First-principles data

| Crystal | Case | Method | Remark | Relative enthalpy ΔH at 298 K (isolated reactants taken as zero) [kJ/mol] |
|---|---|---|---|---|
| product complex of the gas-phase ligand exchange SiH2Cl2 + Al(N(CH3)2)3 → SiHCl2N(CH3)2 + AlH(N(CH3)2)2 | singlet state | PW6B95-D3(BJ)//ωB97X-D3(BJ) | not checked against measurements | -91.5 |
| gas-phase MoOF4···Si(NH2)4 reactant complex leading to MoO(NHSi(NH2)3)F3 + HF | singlet; second reactant: a molecular model of an amino group; surface modeled: silicon nitride | r2SCAN-D4//ωB97X-D3(BJ) | not checked against measurements | -97.1 |
| reactant complex of the gas-phase insertion Pt(CH3)2(cod) + SiCl2 → Pt(SiCl2CH3)(CH3)(cod) | singlet; cod: 1,5-cyclooctadiene | PBE0-D3(BJ)//ωB97X-D3(BJ) | not checked against measurements | -68.5 |
| encounter complex of MoCl4 and N2H4 en route to the oxidative-addition product Mo(NH2)2Cl4 in the gas phase | multiplicity = 3 | PW6B95-D3(BJ)//ωB97X-D3(BJ) | not checked against measurements | -110.6 |
| product complex of the gas-phase protolysis Rh(C2H4)2Cp + CH3OH → Rh(C2H4)2(CH3O) + CpH | singlet state | PBE0-D3(BJ)//ωB97X-D3(BJ) | not checked against measurements | 99.4 |
| an intermediate of the gas-phase ligand exchange NbBr5 + Al(CH3)2Cl → NbBr4Cl + Al(CH3)2Br | singlet, with both the old and the new bonds | ωB97M-V//ωB97X-D3(BJ) | not checked against measurements | -89.0 |
| product complex of the gas-phase protolysis Rh(C2H4)2Cp + N2H4 → Rh(NH2NH)(C2H4)2 + CpH | singlet state | PBE0-D3(BJ)//ωB97X-D3(BJ) | not checked against measurements | 66.1 |
| the reactant complex of the gas-phase reaction HfI4 + SiH3OH → Hf(OSiH3)I3 + HI | singlet; second reactant: a molecular model of a lone silanol, in its smallest model; surface modeled: silica | PBE0-D3(BJ)//ωB97X-D3(BJ) | not checked against measurements | -59.1 |